DFT results

[DFT (r2SCAN)] a-In–Ga–Zn–O with cation ratio In:Ga:Zn = 5:1:6, O atom (bonded to 4 In; 3.70 Å from the defect) at interstitial H (charge +1; as a hydroxyl; nearest metals Zn at 2.4 Å, Zn at 2.5 Å, In at 2.5 Å, Zn at 2.5 Å and Ga at 2.6 Å) (remark: such values missed their lab check; a learned potential made the glass): ¹⁷O quadrupole coupling C_Q (eQV_zz/h) = -2.73 MHz, η (EFG) = 0.28
[r²SCAN-D4//PBE0-D3(BJ)] gas-phase reaction Si(CH2tBu)(OMe)3 → Si(OMe)3 + CH2tBu: bond dissociation enthalpy (BDE) at 298 K = 358.0 kJ/mol
[HISS] one extra H2O molecule (intact or dissociated into two OH groups) in amorphous In-Ga-Zn-O (In:Ga:Zn = 4:2:3), at a site beside a void where it rests at charge 0 as two hydroxyls, with O bonded to Zn at 2.12 Å, In at 2.18 Å, In at 2.21 Å, and O bonded to In at 2.19 Å, In at 2.25 Å, In at 2.43 Å, Fermi level at the conduction band minimum, against water vapour (remark: a learned potential made the glass; not checked against measurements, and a related check on crystals missed; without dispersion; one site in one model): energy of formation for charge state 0 = -0.94 eV
[transition-state theory on optB88-vdW//r²SCAN+rVV10 (no better than guessing on published processes)] bare Si(100), with buckled dimers (p(2×2)) versus dried amorphous SiO2, with strained, exposed Si and 1.4 free OH per nm², initial uptake of GeCl4 with no inhibitor, precursor supplied at 10 Pa (remark: r2SCAN+rVV10 missed its lab check on sticking probabilities; first steps on ideal surfaces, not a film's selectivity; one patch of a glass that a learned potential made; the limits are for a further step that takes 1 s or no time; the slab has a lower form; this approach missed its lab check on selectivity; uptake on bare Si may be too low): lower limit of the log10 uptake rate ratio (bare Si to dried SiO2) at 400 °C = 3.2, lower limit of the log10 uptake rate ratio (bare Si to dried SiO2) at 500 °C = 3.0, lower limit of the log10 uptake rate ratio (bare Si to dried SiO2) at 600 °C = 2.7, upper limit at 400 °C of the common logarithm of the rate of uptake on the bare silicon surface normalized to that on dried SiO2 = 6.8, upper limit at 500 °C of the common logarithm of the rate of uptake on the bare silicon surface normalized to that on dried SiO2 = 6.1, upper limit at 600 °C of the common logarithm of the rate of uptake on the bare silicon surface normalized to that on dried SiO2 = 5.5
[LDA on r²SCAN+rVV10 geometries] a free-standing (110) film of 4 cation layers cut from polar orthorhombic (Pca21) Hf0.5Zr0.5O2, polar axis c, Hf and Zr in alternate planes, bare (remark: not checked against measurements): surface energy γ (mean of both faces) = 1.7 J m-2, energy measured from that of the bulk P21/c monoclinic structure = 1025.3 meV per cation, energy of the parent bulk crystal relative to the bulk monoclinic (P21/c) phase = 43.9 meV per cation, unsigned vacuum potential jump ΔV_vac between opposite faces = 0.00 eV
[DFT (r2SCAN)] tungsten disilicide (WSi2) (I4/mmm, no. 139), substitutional Al on the Si site at a stacking fault on the (110) plane, one half-crystal displaced by 1/4[1-11] relative to the other: Bader charge on Al at the site closest to the fault plane = 2.08 e, distance between aluminum and its closest atom, for Al on the site nearest the fault plane = 2.575 Å, aluminum Bader net charge away from the fault (bulk-like site) = 2.08 e, shortest interatomic distance to Al at a site far from the fault = 2.569 Å, defect relaxation volume away from the fault, in the bulk-like region = 2.2 Å^3
[TASK] missing O atom near the interface of amorphous HfO2 with amorphous InGaZn4O7, interface 2, depth 2.0 Å into a-InGaZn4O7, CN(Ga) = 1, CN(In) = 1, CN(Zn) = 2 (remark: one site in one model; a metastable level in HSE06; the glass itself may hold the carrier; includes a wider rearrangement of the stack; not converged with the cell's size; the same calculation in HSE06 missed its lab check): +1/0 CTL referenced to the VBM of amorphous InGaZn4O7 = 0.97 eV
[ωB97X-D3(BJ)] product complex of the gas-phase ligand exchange Nb((CH3)3CN)(N(CH3)2)3 + Al(CH3)3 → Nb((CH3)3CN)(N(CH3)2)2(CH3) + Al(N(CH3)2)(CH3)2, multiplicity = 1: distance between the Nb and N atoms whose bond is broken in the reaction = 2.30 Å, Mayer bond index of the Nb-N bond that the reaction cleaves = 0.41, distance between the Al and C atoms whose bond is broken in the reaction = 4.57 Å, Mayer bond index of the Al-C bond that the reaction cleaves = 0.00, niobium–carbon distance for the bond that the reaction forms = 2.21 Å, Mayer bond order of the new Nb–C bond made by the reaction = 1.11